Computed values

cyclo[C(CHCH2)CHCHCHCH] adsorbed on Rh(111) | r2SCAN+rVV10//rev-vdW-DF2 (remark: the same calculation in rev-vdW-DF2 missed its lab check; the slab's lower magnetic state isn't used) | formation energy (against CH4(g) and H2(g)): 5.57 eV